Calculated properties

At the GLLB-SC level, an atomically thin sheet of SbTeCl shows a theoretical minimum direct energy gap of 2.955 eV. At the hybrid DFT (HSE06) level, Cd2Mg2SeTe3 (#156) shows a theoretical minimum direct energy gap of 2.038 eV. At the GW (G0W0 from r2SCAN) level, Ag2ZnGa2S5 (#8) (in the Ag2ZnIn2S5 lattice) shows a theoretical minimum direct energy gap of 1.409 eV. At the DFT (r2SCAN) level, YbFCl (#129) (at 3 gigapascals) (remark: doubtful: two programs disagree under PBEsol; 4f levels left out) shows a theoretical minimum direct energy gap of 6.449 eV.